Simulation summary

With PBEsol (partly with r2SCAN force constants) + T-matrix, we obtain for H_N in aluminium nitride (AlN) (charge -1, 1 unpaired electron, H relaxed off the site, like an interstitial beside a vacancy) (remark: not checked against measurements; the defect's scattering is probably a little low; a charged defect's resonance can depend on the cell's size; leaves out scattering by the defect's spin or reorientation; the change in the bonds probably reaches beyond the atoms calculated; from a small supercell, whose images affect the defect strongly) a minimum resonant phonon-scattering frequency, sharp or broad, from the phase shifts δ(ω) of 3.5 THz.
With PBEsol (partly with r2SCAN force constants) + T-matrix, we obtain for a vacancy on As's site in zinc-blende GaAs [F-43m] (charge +1) (remark: not checked against measurements; the defect's scattering is probably a little low; a charged defect's resonance can depend on the cell's size; a lower structure may have been missed; this charge state may not be the stable one) a minimum resonant phonon-scattering frequency, sharp or broad, from the phase shifts δ(ω) of 1.4 THz.
Calculations on P_In in IGZO (ZnInGaO4) [R3m] (ordered model, charge +2) with PBEsol (partly with r2SCAN force constants) + T-matrix (remark: not checked against measurements; the defect's scattering is probably a little low; a charged defect's resonance can depend on the cell's size; the real, disordered material conducts heat much less well) yield a minimum resonant phonon-scattering frequency, sharp or broad, from the phase shifts δ(ω) of 2.3 THz.
Calculations on Mn_Si in elemental silicon (Si) (neutral, 3 unpaired electrons) with HSE06 (partly with r2SCAN force constants) + T-matrix (remark: not checked against measurements; leaves out scattering by the defect's spin or reorientation; rough, as its electronic state depends on the k-points) yield a minimum resonant phonon-scattering frequency, sharp or broad, from the phase shifts δ(ω) of 1.8 THz.
With HSE06 (partly with r2SCAN force constants) + T-matrix, we obtain for Mg_Zn in zinc monoxide (ZnO) (neutral) (remark: not checked against measurements) a minimum resonant phonon-scattering frequency, sharp or broad, from the phase shifts δ(ω) of 5.5 THz.
With r2SCAN + T-matrix, we obtain for Cd_C in 4H-carborundum (4H polytype, hexagonal (h) C site, neutral, 2 unpaired electrons) (remark: not checked against measurements; leaves out scattering by the defect's spin or reorientation) a minimum resonant phonon-scattering frequency, sharp or broad, from the phase shifts δ(ω) of 2.8 THz.
With PBEsol (partly with r2SCAN force constants) + T-matrix, we obtain for P_Al in aluminium antimonide (AlSb) (neutral) (remark: not checked against measurements; from a small supercell, whose images affect the defect strongly) a minimum resonant phonon-scattering frequency, sharp or broad, from the phase shifts δ(ω) of 1.2 THz.
With PBEsol (partly with r2SCAN force constants) + T-matrix, we obtain for P_Be in wurtzite beryllium monoxide [P63mc] (charge +1) (remark: not checked against measurements; the defect's scattering is probably a little low; a charged defect's resonance can depend on the cell's size; from a small supercell, whose images affect the defect strongly; rough, as an atom is too loosely held to be harmonic) a minimum resonant phonon-scattering frequency, sharp or broad, from the phase shifts δ(ω) of 2.0 THz.